We ran r²SCAN on HfSiAs in P4/nmm, No. 129 and found that its heat of formation is -0.75 eV atom⁻¹.

We ran G0W0@r2SCAN on Sb2AsO8P in Pm, No. 6 (start: r²SCAN) and found that its minimum over k of Ec(k) − Ev(k) in r2SCAN-based G0W0 is 6.06 eV and its difference between the direct and fundamental band gaps (G0W0 from r2SCAN) is 0.34 eV.

We ran r2SCAN with independent particles and rev-vdW-DF2's gap on PtSr2Br2 in R-3m, No. 166 and found that its ion-clamped dielectric constant within the independent-particle approximation (IPA) is 5.94 and its variation of the optical absorption onset with polarisation is 0.37 eV.

We ran vdW-DF-cx on Ge2As2Te2Se3 in P-3m1, No. 164 and found that its volumetric mass density is 6.02 g cm⁻³.